First-principles data

Y2ScInN4 (Pmm2), (100) surface, 11.9 Å film by GGA-PBEsol => ionization potential 3.7 eV
HfZrAg (P4/mmm) by HSE => theoretical band gap 0.0 eV
TaBSe (R-3m), sheet, 2 layers by r2SCAN+D3(BJ) (remark: doubtful) => cleavage energy 0.6 J/m²
Mn2SrC2(100) surface (No. 139), 5.3 Å thick by r²SCAN (remark: doubtful) => mean distance to the nearest neighbour 2.109 Å, distance between the film's outermost nuclei 3.551 Å, shortest distance between two atoms 1.851 Å
Pd3Te2(110) surface (No. 63), 14.8 Å thick by r²SCAN => mean distance to the nearest neighbour 2.655 Å, distance between the film's outermost nuclei 13.60 Å, shortest distance between two atoms 2.558 Å
SiS2 (No. 14), Zn atom occupying a Si lattice site (Zn_Si), 1/12 substitution by HSE06+D3(BJ) (remark: doubtful: it includes the strain energy of another functional's geometry) => substitution energy 3.7 eV
Mo2C (No. 162), Re atom occupying a Mo lattice site (Re_Mo), 1/18 substitution by r2SCAN+rVV10 => density of states within about 0.4 eV of the Fermi level 0.625 states/eV per atom
PbClI (No. 156), two-dimensional crystal, number of layers: 2 by MS0 (remark: doubtful) => electron affinity 3.6 eV
CoRuSc2(110) surface (No. 225), 6.6 Å thick by HSE => theoretical band gap 0.0 eV
Sn5Sr(010) surface (No. 71), 10.4 Å thick by PET-MAD-S 1.6 (machine-learned potential) => surface energy 0.6 J/m²
Ba2Pt4Ga3Sb (C222), Sr substituting for Ba, 1 in 6 by r²SCAN => lattice constant a 6.471 Å, lattice constant b 6.526 Å, lattice constant c 10.21 Å, mean distance from the doped site to its 18 nearest neighbours 3.483 Å, change in volume per atom -0.857 %
ZrHf6CN6 (No. 160), neutral C antisite on the N site (C_N) (site 2 of 6), supercell size: 56 atoms by r²SCAN => mean outward shift of the defect site's first shell of neighbours -0.020 Å, largest shift of a host atom 0.025 Å
NiSrGe2 (No. 166), neutral Ge monovacancy (V_Ge), supercell size: 32 atoms, reference: pure elements by r²SCAN => defect formation energy 1.5 eV
zircon-type HfSiO4, K atom occupying a Hf lattice site (K_Hf), 1/8 substitution by GGA-PBEsol => lattice constant a 6.662 Å, lattice constant c 6.029 Å, mean distance from the doped site to its 8 nearest neighbours 2.458 Å, change in volume per atom 3.540 %
Al4Cu2Co(001) surface (No. 12), 8.0 Å thick by EAM (force field) => surface energy 1.4 J/m²
HgCd7S7Se (No. 160) by LC-ωPBE => theoretical widest gap near the Fermi level 5.700 eV, theoretical gap between filled and empty levels 5.700 eV